DFT results

We ran r²SCAN+rVV10//rev-vdW-DF2 on the surface reaction cyclo[C(CH(CH$_3$)$_2$)CH$_2$CH$_2$CH(CH$_3$)CH$_2$CH$_2$](a) → cyclo[C(CH(CH$_3$)$_2$)CH$_2$CH$_2$CH(CH$_3$)CH$_2$CH](a) + H(a) on the Ru(0001) facet (remark: the same calculation in rev-vdW-DF2 missed its lab check) and found that its activation barrier from the adsorbed reactant is 0.57 eV.
When a shorted thin-film capacitor of wurtzite-structured Al$_{0.67}$Sc$_{0.33}$N(0001) with Al-terminated IrAl(001) as top and bottom electrodes (8 cation planes thick, ordered alloy with zigzag chains of the rarer cation, CsCl-type IrAl strained to fit the film, abrupt single-domain model) is calculated with PBEsol with a finer k-mesh on r²SCAN+rVV10 geometries (remark: the same calculation in HSE06 missed its lab check; the electrode is strained by up to 5.7%; a band edge may be pinned at the Fermi level), the electron barrier (interface that the polarization points away from) is 0.19 eV, the electron barrier (interface that the polarization points toward) is 1.29 eV, the hole barrier (interface that the polarization points away from) is 2.76 eV and the hole barrier (interface that the polarization points toward) is 1.66 eV.